{"compound": "AgGaIBr3", "space_group": "P1", "method": "r²SCAN+rVV10", "hole eff. mass (11° from [11̄0]) [m_0]": 1.0, "hole eff. mass (19° from [111]) [m_0]": 2.6, "hole eff. mass (8° from [111̄]) [m_0]": 6.2}
{"compound": "C₁₁H₁₆Cl₄", "space_group": "No. 4", "method": "r²SCAN+rVV10", "m_h* (∥ b) [m_0]": 17, "valence-band hole effective mass at an angle of 8° to c [m_0]": 29}